{"formula": "TiWGe2Si2", "sg": "F222", "xc": "r2SCAN", "ρ [g cm⁻³]": 8.21, "energy relative to competing phases [meV/atom]": 158, "cohesive energy [eV/atom]": 5.18, "density of states at the Fermi level [per eV per atom]": 0.32}
{"formula": "Ti2Nb2C3Cl2", "sg": "R-3m", "xc": "vdW-DF3-opt2", "ρ [g cm⁻³]": 5.37, "energy relative to competing phases [meV/atom]": 3, "density of states at the Fermi level [per eV per atom]": 0.42}
{"formula": "Ni4Ta2O9", "sg": "Pbcn", "xc": "r2SCAN+U", "ρ [g cm⁻³]": 7.71, "energy relative to competing phases [meV/atom]": 13}
{"formula": "CaLaC4", "sg": "P4/mmm", "xc": "r2SCAN", "ρ [g cm⁻³]": 3.79, "energy relative to competing phases [meV/atom]": 87, "cohesive energy [eV/atom]": 6.28, "density of states at the Fermi level [per eV per atom]": 0.24}
{"formula": "Ti2O2Te", "sg": "I4/mmm", "xc": "r2SCAN+U", "ρ [g cm⁻³]": 5.70, "energy relative to competing phases [meV/atom]": 112}
{"formula": "Sb3Te", "sg": "R-3m", "xc": "r2SCAN", "ρ [g cm⁻³]": 6.75, "energy relative to competing phases [meV/atom]": 88, "cohesive energy [eV/atom]": 2.44, "density of states at the Fermi level [per eV per atom]": 0.545}
{"formula": "Ge3P4", "sg": "I-42m", "xc": "r2SCAN", "ρ [g cm⁻³]": 3.93, "energy relative to competing phases [meV/atom]": 47, "cohesive energy [eV/atom]": 3.57}
{"formula": "BeCd2ZnAs8", "sg": "P-1", "xc": "r2SCAN+rVV10", "ρ [g cm⁻³]": 5.22, "energy relative to competing phases [meV/atom]": 38, "cohesive energy [eV/atom]": 2.86}
{"formula": "zincblende mercuric sulfide", "xc": "r2SCAN+rVV10", "ρ [g cm⁻³]": 7.54, "energy relative to competing phases [meV/atom]": 42, "cohesive energy [eV/atom]": 2.11, "density of states at the Fermi level [per eV per atom]": 0.00, "measured": "density 7730 kg/m³, or 7.73 g/cm³ (β, 298 K), cohesive energy 95 kcal/mol (four-coordinate structure)"}
{"formula": "Ta4Pd5Sn5", "sg": "I-4", "xc": "r2SCAN", "ρ [g cm⁻³]": 10.35, "energy relative to competing phases [meV/atom]": 145, "cohesive energy [eV/atom]": 5.13}
{"formula": "GaAl2As3", "sg": "Imm2", "xc": "r2SCAN", "ρ [g cm⁻³]": 4.22, "energy relative to competing phases [meV/atom]": 3, "cohesive energy [eV/atom]": 3.67}
{"formula": "TaOCl3", "sg": "P42/mnm", "xc": "r2SCAN+rVV10", "ρ [g cm⁻³]": 4.46, "energy relative to competing phases [meV/atom]": -15, "cohesive energy [eV/atom]": 5.11}
{"formula": "ReFeB", "sg": "Pnma", "xc": "r2SCAN", "ρ [g cm⁻³]": 13.56, "energy relative to competing phases [meV/atom]": 55, "cohesive energy [eV/atom]": 6.34, "density of states at the Fermi level [per eV per atom]": 0.44}
{"formula": "TmInN2", "sg": "R-3m", "xc": "r2SCAN+rVV10", "ρ [g cm⁻³]": 9.93}
{"formula": "CaWN2", "sg": "R3m", "xc": "r2SCAN", "ρ [g cm⁻³]": 9.22, "energy relative to competing phases [meV/atom]": 66, "cohesive energy [eV/atom]": 5.93}
{"formula": "Au3Hg", "sg": "Pm-3m", "xc": "PBEsol", "ρ [g cm⁻³]": 18.47, "energy relative to competing phases [meV/atom]": 25, "density of states at the Fermi level [per eV per atom]": 0.31}
{"formula": "LaTa3O6", "sg": "P63/mcm", "xc": "r2SCAN", "ρ [g cm⁻³]": 9.52, "energy relative to competing phases [meV/atom]": 30, "cohesive energy [eV/atom]": 7.45}
{"formula": "ordered WSe0.8S1.2", "sg": "R3m", "xc": "r2SCAN+D4", "ρ [g cm⁻³]": 8.21, "energy relative to competing phases [meV/atom]": 13}
{"formula": "skutterudite Co2Sn3Se3", "xc": "r2SCAN", "ρ [g cm⁻³]": 7.11, "energy relative to competing phases [meV/atom]": 1, "cohesive energy [eV/atom]": 3.67}
{"formula": "CuBS2", "sg": "R3c", "xc": "r2SCAN+rVV10", "ρ [g cm⁻³]": 3.31, "energy relative to competing phases [meV/atom]": 137, "cohesive energy [eV/atom]": 4.46}
{"formula": "ordered Ga0.2Al0.8N", "sg": "R3m", "xc": "r2SCAN", "ρ [g cm⁻³]": 3.87, "energy relative to competing phases [meV/atom]": 24, "cohesive energy [eV/atom]": 5.53}
{"formula": "GaMoF6", "sg": "R-3", "xc": "r2SCAN+U+rVV10", "ρ [g cm⁻³]": 4.74, "energy relative to competing phases [meV/atom]": -6}
{"formula": "chromium monoarsenide", "sg": "P63/mmc", "xc": "r2SCAN", "ρ [g cm⁻³]": 6.31, "cohesive energy [eV/atom]": 3.58, "density of states at the Fermi level [per eV per atom]": 0.325, "measured": "CrAs (B31 (MnP type), Pnma): density 6.81 g/cm³"}
{"formula": "AgCl", "sg": "F-43m", "case": "no spin", "xc": "r2SCAN", "ρ [g cm⁻³]": 4.43, "cohesive energy [eV/atom]": 2.66, "measured": "AgCl (NaCl type, Fm-3m): cohesive energy 127.5 kcal/mol; AgCl (face centered cubic, Fm-3m): density 5.56 g/cm³"}
{"formula": "Co20Ga3B6", "sg": "Fm-3m", "xc": "r2SCAN", "ρ [g cm⁻³]": 8.54, "energy relative to competing phases [meV/atom]": 36, "cohesive energy [eV/atom]": 4.96, "density of states at the Fermi level [per eV per atom]": 0.97}
{"formula": "FeAl2N3", "sg": "I-4m2", "xc": "r2SCAN", "ρ [g cm⁻³]": 3.94, "energy relative to competing phases [meV/atom]": 48, "cohesive energy [eV/atom]": 5.46}
{"formula": "bismuth antimonide", "sg": "Pmma", "xc": "r2SCAN+rVV10", "ρ [g cm⁻³]": 8.29, "cohesive energy [eV/atom]": 2.66, "density of states at the Fermi level [per eV per atom]": 0.09, "measured": "BiSb (R-3m): density 8.392 g/cm³ (284.15 K, specific gravity of Bi-Sb alloy)"}
{"formula": "K3Fe2Sc(SeO3)6", "sg": "P-31m", "xc": "r2SCAN", "ρ [g cm⁻³]": 3.12, "energy relative to competing phases [meV/atom]": 47, "cohesive energy [eV/atom]": 4.19}
{"formula": "CaSnBi2", "sg": "I-42d", "xc": "r2SCAN+rVV10", "ρ [g cm⁻³]": 6.21, "cohesive energy [eV/atom]": 2.90, "density of states at the Fermi level [per eV per atom]": 0.003}
{"formula": "Si2S", "sg": "P63/mmc", "xc": "r2SCAN+D4", "ρ [g cm⁻³]": 2.24, "energy relative to competing phases [meV/atom]": 420, "density of states at the Fermi level [per eV per atom]": 0.08}
{"formula": "Mn3Fe2As2S", "sg": "I4/mmm", "xc": "r2SCAN", "ρ [g cm⁻³]": 6.15, "energy relative to competing phases [meV/atom]": 48, "cohesive energy [eV/atom]": 3.92, "density of states at the Fermi level [per eV per atom]": 0.15}
{"formula": "yttrium monoantimonide", "sg": "Cmcm", "xc": "PBEsol", "ρ [g cm⁻³]": 6.43, "energy relative to competing phases [meV/atom]": 149, "density of states at the Fermi level [per eV per atom]": 0.20, "measured": "YSb (cubic, Fm-3m): density 5.97 g/cm³"}